Task: estimate the GGA-PBEsol result for NaIrS2 (#156).
Answer: hole mass (harmonic mean over directions) 0.960 m_e

Q: What does LAK give for Cd3Ag3Al2 (#189)?
A: The theoretical band gap is 0.00 eV.

Task: estimate the GGA-PBEsol result for V3Mn2Co (#123).
Answer: density of states within about 0.4 eV of the Fermi level 0.815 states/eV per atom, spin polarisation near the Fermi level 25.50 % and largest spin moment on one atom 1.102 μB

Task: estimate the HSE result for IrGe2 (#225).
Answer: density of states within about 0.2 eV of the Fermi level 0.368 states/eV per atom, mean Fermi velocity 8.253 10⁵ m/s, shear modulus (Hill average) 21.56 GPa, Young's modulus (Hill average) 61.92 GPa, elastic constant C11 188.0 GPa and elastic constant C12 148.3 GPa

Q: What does OFR2 give for Sc2N (P63mc) (+3.6% biaxial strain in the (11-20) plane, other dimensions held)?
A: The density of states within about 0.2 eV of the Fermi level is 0.814 states/eV per atom, the energy relative to the unstrained cell is 28.90 meV/atom and the mean in-plane stress, positive in tension is 7.814 GPa.

Q: What does GGA-PBEsol give for NiCuAg2 (#12)?
A: The lattice constant a is 4.705 Å, the lattice constant b is 2.723 Å, the lattice constant c is 8.789 Å, the density is 10.13 g/cm³, the mean distance to the nearest neighbour is 2.664 Å and the mean distance from Cu to its 12 nearest neighbours is 2.703 Å.

Task: estimate the HSE result for AuCu5 (P-62m) (on the lattice of AuZn5).
Answer: theoretical band gap 0.00 eV

Task: estimate the GGA-PBEsol result for Ba2La2O2S3 (#12).
Answer: mean electronic relative permittivity 5.180 and long-wavelength refractive index (mean over directions) 2.276